Fe9Ti7O24 (P1), (01-1) surface by r²SCAN+U (remark: may be polar) => surface energy γ 1.07 J/m²
Ba2Sb3Sn (Pm) by r²SCAN+rVV10 => net magnetization 0.00 Bohr magnetons per atom
HfTa4Mo5 (P4/mmm) by r²SCAN => net magnetization 0.00 Bohr magnetons per atom
N2O3Zr3 (Cmcm) by r²SCAN+rVV10 => calculated band gap 3.26 eV
tetradymite-type Sb2Te2Se (R-3m) by a fit to the RPA's screening (on r²SCAN's bands) => range-separation parameter μ 1.17 Å⁻¹
MgHg4Te5 (I-4m2), interstitial B by r²SCAN+rVV10 (remark: may include the filling of a band) => binding energy Eb of one inserted B atom -2.66 eV
ordered CuGa0.5Al0.5Te2 (I-4) by r²SCAN => volume per atom 27.4 A^3/atom
MoO6Sb2 (Fmm2), (100)-oriented surface by r²SCAN+rVV10 (remark: a learned potential puts a cut that couldn't be used 0.05 J/m² lower) => electron affinity at the semilocal level 4.72 eV, semi-local DFT ionization potential (IP) 6.99 eV